First-principles data

Crystal; Case; Theory; Remark; Result
amorphous In-Ga oxide (In:Ga = 1:2); "O atom (neighbours Ga at 1.81 Å (which has 3 O), Ga at 2.04 Å (5 O), In at 2.19 Å (5 O); 2.83 Å from the defect) at an O vacancy (charge +1; the missing O was bonded to 4 Ga; nearest metals Ga at 1.9 Å, Ga at 2.3 Å, Ga at 2.3 Å, Ga at 2.4 Å and Ga at 3.2 Å)"; r2SCAN; "a learned potential made the glass; this form is never the stable one in HSE06"; "net s spin on the atom (in its PAW sphere) 0.003 electrons; net p spin on the atom (in its PAW sphere) 0.070 electrons"
diffusion of the Al vacancy along the Σ3 (111)[1-10] symmetric tilt grain boundary in CsCl-type RuAl; -; r2SCAN; "not checked against measurements; not relaxed in its magnetic state"; "migration barrier in the easiest direction minus the bulk's -0.55 eV; migration barrier in the easiest direction minus the bulk's, plus the segregation energy -1.66 eV"